Li2IrIn (F-43m) by r2SCAN meta-GGA => computed E_gap 0.00 eV
2H-WSe₂ by HSE06 hybrid DFT => computed E_gap 1.71 eV; vs measured: band gap 1.21 eV (indirect, bulk)
SmSI (R3̄m) by HSE06 hybrid DFT (remark: 4f levels left out) => computed E_gap 3.29 eV
TaTlI₂Cl₆ (P1̄) by r2SCAN+rVV10 => computed E_gap 1.45 eV